Computed values

When Pt migration by the vacancy mechanism in NbN (space group P-6m2) (on N's site, paired with a vacancy of N) is calculated with PBEsol on r2SCAN geometries (remark: not checked against measurements), the vacancy–solute binding energy, positive for attraction is 0.85 eV.

We ran HSE06+D3(BJ) + transition-state theory with a kT/h prefactor on a regular Al–O bond near the a-Al2O3/SnO(001) interface (0.4 Å into the amorphous Al2O3 from interface 1, total charge 0, reaction: Al-O + H2O → Al-OH + H-O) (remark: one path at one site in one model; may include a change elsewhere in the stack; not checked against measurements) and found that its lg(k_f/s⁻¹), ZPE-corrected, at 125 °C is 10.2, its lg(k_f/s⁻¹), ZPE-corrected, at 400 °C is 11.6, its log10 of the backward rate constant in s⁻¹, including ZPE correction, at 125 °C is -4.7 and its log10 of the backward rate constant in s⁻¹, including ZPE correction, at 400 °C is 2.7.

We ran r2SCAN+rVV10 on a single Ta adatom on W(100) (remark: the slab's magnetism may be an artefact) and found that its shortest distance to an W atom at the most stable adsorption site is 2.61 Å, its adatom height at the lowest-energy site, relative to the outermost atom of the clean surface is 1.48 Å, its Bader charge at the most stable site is 0.11 e and its Hirshfeld spin moment (absolute value) of the adsorbed atom at its global-minimum adsorption site is 0.01 μ_B.

We ran HSE06 on Cu in an interstitial position in diamond (C) (charge state -2, 1 unpaired electron) (remark: from a small supercell, whose images affect the defect strongly) and found that its separation between copper and its 5th closest neighboring carbon atom is 2.00 Å and its k_stretch(Cu–C) for the 5th nearest C is 5.3 eV/Å².